Formula	System	Method	Remark	Result
ZrCl4 on fluorinated wurtzite ZnO(10-10) with 11.9 F/nm²	intact molecule, surface coverage 0.75 nm^-2	r2SCAN+rVV10	the surface is metastable, as it has a lower form; at best metastable, as a reacted form is lower in r2SCAN+rVV10; a bond of the surface opens	Q_Bader(adsorbate), net 0.11 e; ΔE_vac on adsorption -0.31 eV
vacancy of S beside a vacancy of S across the layer in free-standing monolayer GeS (puckered)	-	HSE06	depends on the cell's size; not checked against measurements	neutral formation energy referenced to α-S 3.57 eV; formation energy in charge state 0 with the chemical potentials at the Ge-rich limit 2.69 eV; formation energy in charge state 0 with the chemical potentials at the S-rich limit 3.57 eV